Simulation summary

DFT (PBE) predicts that Fe<sub>Pt</sub> in cubic Mg<sub>3</sub>Pt<sub>2</sub>Al (space group Fd-3m) (1/8 substitution) has a density of electronic states g(E) within roughly 0.4 eV on either side of the Fermi level of 0.395 states/eV per atom, a spin polarisation of the electronic states near the Fermi level of -5.87 %, a total spin moment m<sub>s</sub> of the cell of 1.735 Bohr magnetons and a highest spin magnetic moment among all atomic sites of 2.071 Bohr magnetons.
DFT (PBEsol) predicts that tetragonal VCoB<sub>2</sub> (space group I-4m2) has a volume per atom of 8.2 Å³ per atom.
r2SCAN meta-GGA gives SnGeSi10 (space group Pm) a ΔE<sub>f</sub> of 0.05 eV atom⁻¹.
DFT (PBEsol) predicts that orthorhombic cadmium orthosilicate (space group Imma) has a calculated density of 6.327 g/cm³, a mean nearest-neighbor separation of 1.918 Å, a unit-cell parameter a of 5.827 Å, a unit-cell parameter b of 6.136 Å, a length of lattice vector c of 9.305 Å and an average bond length from Si to its 6 closest atoms of 1.852 Å.
LDA (VWN) predicts that a two-dimensional (2D) nanosheet of hexagonal niobium(IV) selenide (space group P6<sub>3</sub>/mmc) (3 layers thick) has a density of electronic states g(E) within roughly 0.2 eV on either side of the Fermi level of 0.902 states/eV per atom.
DFT (PBEsol) predicts that orthorhombic ordered ScCoSn<sub>0.5</sub>Si<sub>0.5</sub> (space group Fmm2) has a ΔE<sub>f</sub> of -0.34 eV atom⁻¹.
r2SCAN meta-GGA predicts that Zn<sub>Al</sub> (site 2 of 3) in orthorhombic Mg<sub>5</sub>Al<sub>3</sub> (space group Amm2) (1/24 substitution) has a density of electronic states g(E) within roughly 0.4 eV on either side of the Fermi level of 0.403 states/eV per atom.
DFT-LDA predicts that ZrSnSe4 (space group P2/m) has a ΔE<sub>f</sub> of -0.79 eV atom⁻¹.
PBE+D3(BJ) gives a sheet of In6Te3Se2S (space group Cm) (1 layer) a mean nearest-neighbor separation of 2.708 Å, a z<sub>max</sub> − z<sub>min</sub> of the atomic positions of 5.520 Å and a unit-cell parameter a of 7.153 Å.
SevenNet-0 (machine-learned potential) predicts that orthorhombic Fe<sub>2</sub>PtNi<sub>9</sub> (space group Cmmm) has a bulk modulus B<sub>0</sub> of 215 GPa.
DFT-LDA predicts that a sheet of 2H-SnS2 (space group P-3m1) (4 layers) has an electron affinity χ of 5.44 eV. Measurements on SnS2 (P-3m1) find an electron affinity of 4.16 eV (single crystal, 300 K, slight surface contamination, possible band bending, XPS and IPES).
DFT (PBE) predicts that I<sub>Se</sub> in trigonal AgSbSeTe (space group P3m1) (1-in-9 doping, with -2% equibiaxial strain parallel to (0001)) (remark: doubtful) has a ΔE<sub>sub</sub> of 0.19 eV.
MACE-MPA-0 (machine-learned potential) gives MgGeTiSnO6 (space group R3) a VRH shear modulus G of 50.51 GPa, an E<sub>VRH</sub> of 131.9 GPa, an elastic constant C<sub>11</sub> of 221.5 GPa, an elastic constant C<sub>12</sub> of 103.7 GPa, an elastic constant C<sub>13</sub> of 59.79 GPa and an elastic constant C<sub>33</sub> of 158.1 GPa.
revPBE+D3(BJ) gives orthorhombic In<sub>4</sub>Ga<sub>2</sub>PNAs<sub>4</sub> (space group C222) (remark: doubtful: it includes the strain energy of another functional's geometry) an excess enthalpy over a mechanical mixture of I-4m2 In<sub>2</sub>GaPAs<sub>2</sub> and I-4m2 In<sub>2</sub>GaNAs<sub>2</sub> of -7.504 meV atom⁻¹.
HSE03 gives rhombohedral NiClI (space group R3m) a calculated energy gap of 1.76 eV.
PBE+D3 gives orthorhombic Ge<sub>2</sub>N<sub>2</sub>O(010) surface (space group Cmc2<sub>1</sub>) (5.8 Å thick) (remark: doubtful: it includes the strain energy of another functional's geometry) a surface energy of 1.58 J/m^2.